First-principles data

[r2SCAN, with independent particles] CuBeSi3 (P3m1), gap: HSE06, wavelength: 365, period: 100, width: 30, height: 150: 365 nm refractive index (RI) of the film = 4.54, film k at 365 nm = 1.73
[r2SCAN+U] KVO3 (Pbcm): bulk modulus = 32 GPa [experiment: bulk modulus 84.7 GPa (single crystal, linear P-V fit, diamond-anvil single-crystal XRD)]